| Formula | Space group | Functional | Remark | Result |
|---|---|---|---|---|
| orthorhombic Rh2NiW | #59 | r2SCAN meta-GGA | - | C44 101 GPa; C55 95.6 GPa; C66 95.8 GPa |
| cubic Ga3RuY | #221 | r2SCAN meta-GGA | - | C11 184 GPa; C12 89.8 GPa; C44 82.5 GPa |
| monoclinic dichlorobis(hydrazine)manganese(II) (MnN4H8Cl2) | #12 | r²SCAN+rVV10 | - | C46 2.4 GPa |
| trigonal SnInTe3 | #162 | r²SCAN+rVV10 | - | C11 69.9 GPa; C12 25.4 GPa; C13 9.8 GPa; C33 27.3 GPa; C44 4.6 GPa; C15 2.1 GPa |
| rhombohedral ZrLa4N4 | #166 | r²SCAN+rVV10 | elastically unstable | C11 178 GPa; C12 52.4 GPa; C13 50.5 GPa; C33 141 GPa; C44 -16.0 GPa; C14 0.2 GPa |
| SiBiP | Cc | r²SCAN+rVV10 | - | C11 44.1 GPa; C12 8.7 GPa; C13 25.4 GPa; C22 147 GPa; C23 39.5 GPa; C33 105 GPa |
| orthorhombic V2ZnS4 | #46 | r2SCAN meta-GGA | - | C11 160 GPa; C12 71.0 GPa; C13 56.5 GPa; C22 126 GPa; C23 72.6 GPa; C33 162 GPa |
| tetragonal Rh6WTi | #123 | r2SCAN meta-GGA | - | C11 534 GPa; C12 114 GPa; C13 199 GPa; C33 454 GPa; C44 208 GPa; C66 120 GPa |
| orthorhombic SnAg2GeS4 | #31 | r2SCAN meta-GGA | - | C11 119 GPa; C12 30.5 GPa; C13 31.4 GPa; C22 59.0 GPa; C23 21.7 GPa; C33 70.7 GPa |
| orthorhombic RhDyGe | #62 | r2SCAN meta-GGA | - | C44 77.2 GPa; C55 56.6 GPa; C66 67.6 GPa |
| K4P2Se6·4H2O | Cmce | r2SCAN meta-GGA | - | C11 32.6 GPa; C12 12.2 GPa; C13 21.8 GPa; C22 33.2 GPa; C23 7.7 GPa; C33 32.1 GPa |
| monoclinic BeBaSiO4 | #8 | r2SCAN meta-GGA | - | C46 -18.8 GPa |
| monoclinic bismuth iron oxide (BiFeO3) | #6 | r²SCAN+U | elastically unstable | C46 19.9 GPa |
| orthorhombic Y2GeSb | #63 | r²SCAN+rVV10 | - | C44 19.4 GPa; C55 86.6 GPa; C66 34.8 GPa |
| Sc3SnN | Cmmm | r2SCAN meta-GGA | - | C11 208 GPa; C12 40.9 GPa; C13 55.7 GPa; C22 205 GPa; C23 53.5 GPa; C33 240 GPa |
| triclinic C16H13ClN2S | #2 | r²SCAN+rVV10 | - | C11 17.9 GPa; C12 5.6 GPa; C13 10.7 GPa; C22 26.0 GPa; C23 7.6 GPa; C33 18.3 GPa |
| monoclinic La6Te3SeS2 | #12 | r²SCAN+rVV10 | - | C46 27.0 GPa |
| monoclinic Pt6Pd2Rh | #12 | r2SCAN meta-GGA | - | C44 58.8 GPa; C55 62.4 GPa; C66 93.0 GPa; C15 -24.6 GPa; C25 25.7 GPa; C35 -5.7 GPa |
| monoclinic InBiNa4O6 | #5 | r2SCAN meta-GGA | - | C11 182 GPa; C12 60.3 GPa; C13 32.6 GPa; C22 186 GPa; C23 31.6 GPa; C33 139 GPa |
| monoclinic TaMnCa2O6 | #11 | r²SCAN+U | - | C46 5.1 GPa |
| HfCoIrZn | F-43m | r2SCAN meta-GGA | - | C11 228 GPa; C12 156 GPa; C44 94.4 GPa |
| hexagonal Zn2Sr2GeSi | #187 | r2SCAN meta-GGA | - | C11 134 GPa; C12 20.8 GPa; C13 27.3 GPa; C33 74.7 GPa; C44 37.0 GPa |
| tetragonal VZr4N4 | #87 | r2SCAN meta-GGA | - | C11 362 GPa; C12 130 GPa; C13 83.6 GPa; C33 470 GPa; C44 118 GPa; C66 134 GPa |
| Y4CoCr3O12 | P-1 | r²SCAN+U | - | C44 124 GPa; C55 94.4 GPa; C66 119 GPa; C14 2.3 GPa; C15 -1.6 GPa; C16 -1.3 GPa |
| orthorhombic zinc metasilicate (ZnSiO3) | #72 | r2SCAN meta-GGA | elastically unstable | C11 112 GPa; C12 26.3 GPa; C13 25.7 GPa; C22 31.3 GPa; C23 28.0 GPa; C33 240 GPa |
| orthorhombic Y4LaP5 | #71 | r2SCAN meta-GGA | - | C44 47.1 GPa; C55 83.2 GPa; C66 47.6 GPa |
| tetragonal Ag3Pd4Mn | #139 | r2SCAN meta-GGA | - | C11 177 GPa; C12 98.2 GPa; C13 133 GPa; C33 162 GPa; C44 77.8 GPa; C66 45.7 GPa |
| GaSe2 | P-1 | r²SCAN+rVV10 | - | C45 0.4 GPa; C46 -2.2 GPa; C56 1.1 GPa |
| orthorhombic Nb14S5 | #62 | r2SCAN meta-GGA | - | C44 97.0 GPa; C55 84.0 GPa; C66 88.0 GPa |
| La4C5Cl2 | C2/m | r2SCAN meta-GGA | - | C11 103 GPa; C12 23.8 GPa; C13 52.0 GPa; C22 104 GPa; C23 41.4 GPa; C33 75.9 GPa |
| monoclinic SnCoLa | #12 | r2SCAN meta-GGA | - | C11 99.8 GPa; C12 49.7 GPa; C13 13.5 GPa; C22 121 GPa; C23 55.2 GPa; C33 81.4 GPa |
| cupric molybdate-III | - | r2SCAN meta-GGA | - | C24 -15.7 GPa; C25 -19.7 GPa; C26 -56.0 GPa; C34 -26.0 GPa; C35 -53.2 GPa; C36 -8.8 GPa |